First-principles data

Compound  Space group  System  Theory  Remark  Result
β-ZrF₄(-111) surface  -  reaction Zr* + 4 F* + 2 SiCl4(g) → Zr vacancy + ZrF2Cl2(g) + 2 SiFCl3(g) at a top Zr atom (originally bonded to 6 F), surface area of 1.80 nm² per cell  RPBE//r2SCAN+rVV10  r2SCAN+rVV10 missed its lab check on which materials etch  overall reaction energy per atom removed 0.08 eV
added hydrogen atom in amorphous Ni₅₀Zr₅₀  -  average over structural realizations  DFT (r2SCAN)  this method missed its lab check on diffusion barriers; a learned potential made the glass  zero-point correction to the activation energy of permeation (from H2 gas) 0.03 eV
Ru  P6₃/mmc, no. 194  freestanding (11-20) thin film (t = 1.35 nm), 10-atomic-layer-thick film  RPBE on rescaled r2SCAN geometries  this method missed its lab check on elements' work functions  WF 4.24 eV
Ti  P6₃/mmc, no. 194  Mo substituting for Ti at the I2 intrinsic stacking fault on (0001)  DFT (r2SCAN)  this method missed its lab check; a lower structure may be missing  change in fault energy per 1% of sites, estimated for a dilute random solid solution -16.9 mJ/m²
amorphous In-Zn-O with In:Zn = 1:3  -  Zn atom (bonded to 4 O; 3.69 Å from the defect) at interstitial H (charge -1; as a hydroxyl; nearest metals In at 2.3 Å, Zn at 2.4 Å, Zn at 2.6 Å, In at 2.7 Å and Zn at 2.7 Å)  DFT (r2SCAN)  not checked against measurements; a learned potential made the glass; it may ionize in a larger cell; metals trap two of the electrons, and in HSE06 such forms are almost never as stable as charge +1; without the cell's charged background, about 0.2 eV higher per unit of positive charge; with the core hole its sign may differ  initial-state Zn 1s core-level shift (CLS) from the mean Zn binding energy in the defect-free film 0.23 eV; initial-state Zn 1s core-level binding energy shift relative to the same atom in the defect-free structure 0.18 eV
F_O defect in amorphous InGaZnO₄ with a low mass density of 4.75 g cm⁻³  -  O site with bonds of 1.88 Å to Ga, 2.10 and 2.22 Å to In and 2.47 Å to Zn before substitution  hybrid DFT (HSE06)  a learned potential made the glass; not checked against measurements; one site in one model; may include the glass's own relaxation  transition level (1-/1+) below E_c -0.35 eV
gaseous Ti(NEt2)2  -  name: bis(diethylamido)titanium  PBE0-D3(BJ)//ωB97X-D3(BJ)  not checked against measurements  vertical IP 5.63 eV; ionization energy (adiabatic, cation rearranged) 5.16 eV; EA (vertical) 0.13 eV; electron affinity (adiabatic) 0.18 eV; first VDE of the corresponding monoanion 0.22 eV
bare (-111) surface of monoclinic HfO₂  -  etch step CH3F(g) → CH3 (on 1 O) + F (on 1 Hf) (CH3F breaking its C-F bond), surface area of 1.31 nm² per cell  rev-vdW-DF2//r2SCAN+rVV10  not checked against measurements  initial-state adsorption energy E_ads (negative values indicate binding) -0.63 eV; energy change from the separated reactants to the product -1.86 eV
cyclo[C(CHCH)CHCHCHCHCH]* on Mo(110)  -  -  rev-vdW-DF2  this method missed its lab check  reaction energy of formation from gaseous CH₄ and gaseous H₂ 5.28 eV
LaIr₃  R-3m, no. 166  relaxed using the r2SCAN functional  r2SCAN + Boltzmann transport with a constant mean free path  this method missed its lab check  apparent carrier density 1/(e·abs(⟨R_H⟩)) at 295 K 3.84 ×10²² cm⁻³; Hall mobility μ_H at 295 K per nanometer of mean free path 0.973 cm²/Vs
bare Ir(111)  -  C atom (bonded to 3 H and Pt; C-Pt 2.05 Å) of intact adsorbed Pt(MeCp)Me3, coverage 0.98 per nm²  PBEsol ΔSCF on r2SCAN+rVV10 geometries  not checked against measurements; a charge-transfer final state, so the main line may lie higher  C 1s XPS chemical shift vs. C bonded to 3 H and Pt in gas-phase (MeCp)PtMe3 (adsorbate-free surface work function added) 0.34 eV
perovskite compound SrCeO₃  -  space group Pnma, zero stress, pseudocubic axes with a ≤ b ≤ c  DFT (PBEsol)  the same calculation in r2SCAN+rVV10 missed its lab check  soft-mode wavenumber along a 72 cm^-1; soft-mode wavenumber along b 133 cm^-1; polar soft-mode frequency ω_SM along c 133 cm^-1; soft-mode dielectric strength normalised to the sum over all polar phonons (E ∥ a) 0.42; relative contribution of the soft mode to the lattice dielectric constant along b 0.11; c-axis soft-mode contribution normalized to the c-axis ionic dielectric constant 0.11
first TS of Hf-O cleavage (HfO₂ cluster model Hf(OH)₃-OHf(OH)₃, etching species F⁻, aqueous)  -  3 further explicit waters, etchant at 1 mol/L, a path on which the metal first binds the new group; at this point: Hf-F forms  ωB97M-V/SMD//B3LYP-D4  -  Wiberg index of the scissile Hf–O bond to the leaving group 0.53; IAO charge on the central Hf atom 1.80 e; IAO charge on the leaving O -0.81 e; WBI of the forming Hf–F bond 0.04
a-SiO₂ (4.1 OH/nm²)  -  trimethylamine adsorbed, A = 1.45 nm² per cell  rev-vdW-DF2//r2SCAN+rVV10  not checked against measurements; one patch of a glass that a learned potential made; the slab has a lower form  molecular adsorption energy (negative if bound) -1.01 eV
amorphous In-Ga-Zn oxide (In:Ga:Zn = 4:2:3)  -  Zn atom (bonded to 5 O; to 4 O without the defect; 2.46 Å from the defect) at interstitial H (charge +1; as a hydroxyl; nearest metals Zn at 2.5 Å, Zn at 2.5 Å, In at 2.5 Å, Ga at 2.8 Å and Ga at 2.8 Å)  HSE06 on r2SCAN geometries  such values missed their lab check; a learned potential made the glass  ⁶⁷Zn C_Q -13.2 MHz
Mo₃Si  Pm-3n, no. 223  -  DFT (r2SCAN)  not checked against measurements  area-normalised bulk conductance in the ballistic limit ([100] direction, 300 K) 0.826 ×10¹⁵ S/m²
Al₇BN₈  Cm, no. 8  C replacing N (C_N), chemically ordered alloy, host site 2a with 1 B/3 Al coordination, d_avg = 1.83 Å  DD-RSH-CAM  a charge may not be stable; this method missed its lab check  donor level (0/1+) above E_v 2.09 eV; donor level (0/1+) below E_c 3.82 eV; acceptor level (1-/0) above E_v 2.11 eV; acceptor level (1-/0) below E_c 3.80 eV
cubic BAs  -  Na interstitial (Naᵢ), net charge +1 e  DFT (r2SCAN)  -  direction-independent on-site spring constant k of sodium 16.1 eV/Å²
a 5-layer stack of WS2 in AbA BcB CaC AbA BcB stacking  -  sites lettered from the bottom, anions in capitals  HSE06 on r2SCAN+rVV10 geometries  not checked against measurements  CBM at K vs. vacuum (top surface) -3.993 eV; CBM weight on layer 1 from the bottom 100 %; CBM weight on layer 2 from the bottom 0.00 %; CBM weight on layer 3 from the bottom 0.00 %; CBM weight on layer 4 from the bottom 0.00 %; CBM weight on layer 5 from the bottom 0.00 %
c-Si  -  Tl on a lattice site (Tl_Si), charge 0, spin 1/2, about C3v symmetry, nucleus: Si with 4 Si at 2.35 to 2.36 Å, 3.71 Å from the atom with the most spin, mean of 3 alike  PBEsol on HSE06 geometries  probably depends on the cell's size  atomic spin population (Voronoi partitioning) 0.023 electrons
GaN(0001):H  -  reaction GaCl(g) → GaCl* (adsorption of a growth species), 75% H coverage of the top-layer atoms, lateral cell area 1.05 nm²  RPBE//r2SCAN+rVV10  not checked against measurements  E_ads (negative for exothermic adsorption) -0.88 eV
P21/c ZrO₂ with 3.12% of the cations replaced by Ba, charge-balanced by O vacancies at 1.56% site concentration  -  ε_xx = ε_yy = +3% referred to the polar phase's (111) plane, this phase's own lowest-energy orientation, one SQS realization, Zr₃₁BaO₆₃  r2SCAN+rVV10  -  average Born effective charge of Ba 2.90 e; average Born effective charge of Zr 5.30 e; average Born effective charge of O -2.65 e
reaction 6 AlH3(N(CH3)3)(g) + 4 Ti(CH3)Cl3(g) → TiAl2(s) + 3 TiCl4(g) + 4 AlH2(CH3)(g) + 6 N(CH3)3(g) + 5 H2(g)  -  -  optB88-vdW//rev-vdW-DF2  this method missed its lab check, putting depositions too far uphill  reaction energy without zero-point or thermal corrections 3.16 eV; reaction free energy ΔG(T = 200 °C, p_i = 1 bar for each gas) -2.31 eV; reaction free energy ΔG(T = 300 °C, p_i = 1 bar for each gas) -3.35 eV; reaction free energy ΔG(T = 400 °C, p_i = 1 bar for each gas) -4.38 eV
gaseous AlHPh  -  name: hydrido(phenyl)aluminium  ωB97M-V//ωB97X-D3(BJ)  -  contribution of aluminum 3p atomic orbitals to the molecular orbital that loses an electron on vertical ionization 48 %; contribution of aluminum 3s atomic orbitals to the molecular orbital that loses an electron on vertical ionization 26 %; contribution of hydrogen 1s atomic orbitals to the molecular orbital that loses an electron on vertical ionization 9 %; contribution of carbon 2p atomic orbitals to the molecular orbital that loses an electron on vertical ionization 8 %; weight of the vertical-ionisation hole orbital outside the span of the occupied free-atom shells 6 %; root-mean-square radius of the orbital emptied on vertical ionisation 1.8 Å